Simulation summary

compound, space group, system, theory, result
Cu (copper), Fm3̄m, "foreign Sn atom on the (100) crystal face, unreconstructed vicinal (9 1̄ 1) surface, steps along [011], terrace width 11.4 Å, one Sn per 7.6 Å of step length, Sn substituting for a surface-layer Cu atom in the middle of the terrace", GGA-PBEsol, vertical distance above the unrelaxed terrace plane 0.52 angstrom; closest Sn-Cu contact 2.62 angstrom
Ru, P63/mmc, "solute Cu on the (0001) surface, unreconstructed, with the A step (close-packed, with a square microfacet), on the vicinal (01-19) surface with terraces 10.5 Å wide on average, between A and B steps in turn, one Cu per 8.1 Å of step, with Cu as an adatom on the terrace, in an hcp hollow", GGA-PBEsol, vertical distance above the unrelaxed terrace plane 1.88 angstrom; closest Cu-Ru contact 2.49 angstrom